First-principles data

compound, space group, case, method, remark, result
D019 Fe3Ga, P63/mmc, "Co(Ga), 1 in 6", DFT (PBEsol), doubtful, DOS near E_F (about ±0.4 eV) 1.054 states/eV per atom; spin polarization near the Fermi level 16.14 %; total magnetization of the cell 32.05 Bohr magnetons; maximum atom-resolved spin moment 2.014 Bohr magnetons
NbWMo4, Cmm2, "(010)-oriented surface, 6.7 Å film", DFT (PBEsol), -, DOS near E_F (about ±0.2 eV) 0.923 states/eV per atom
Ti2Ta3Ge3, P63/mcm, -, DFT (PBEsol), doubtful: a reported test of magnetic order or of stability may not show what is said of it, DOS near E_F (about ±0.4 eV) 0.792 states/eV per atom
MnFe4Co2, Fmm2, -, r2SCAN meta-GGA, -, DOS near E_F (about ±0.4 eV) 0.673 states/eV per atom; spin polarization near the Fermi level 2.42 %; maximum atom-resolved spin moment 2.864 Bohr magnetons